Computed values

r²SCAN+rVV10 run on clean MgO(100), ligand transfer O* + SiF4 → O-SiF3* + F*, which hands F to a top Mg atom (originally bonded to 5 O), 1.41 nm² supercell (remark: not checked against measurements) finished: adsorption energy of the reactant in the initial state, negative when bound = -1.94 eV
rev-vdW-DF2 run on CH₃ surface species on the mixed Al–Sc termination of Al₃Sc(111) with cyclopentadienyl (Cp) preadsorbed at an areal density of 3.0 nm⁻², supercell area of 2.03 nm² (remark: this method missed its lab check on clean surfaces; the surface itself rearranges; may include a further rebuilding of the surface) finished: ΔE_ads (negative for stable adsorption) = -2.01 eV
vdW-DF2 run on HfI₄/cubic TaN(100) adsorption system (bare surface, distorted), associative (non-dissociative) adsorption at 0.65 nm⁻² (remark: distant slab atoms move, so it may depend on the cell's size; the thin slab distorts; the surface is metastable, as it has a lower form) finished: shortest Hf_ads–N_surf bond distance = 2.01 angstrom
DFT-PBEsol run on W at the metal/ceramic-type coincidence boundary joining Cu(111) to the Si-terminated (111) face of 3C-SiC, 1 solute per 0.72 nm², 13:9 surface unit cell match, twist angle 13.9°, SiC strain -1.4% and -1.4% (remark: the same calculation in r2SCAN missed its lab check; an idealized interface, with no sites tried inside the SiC; the conductor would break within itself first) finished: Rice-Wang ΔW_sep per solute, solute retained on the cleaved Cu surface (< 0 embrittling) = 0.94 eV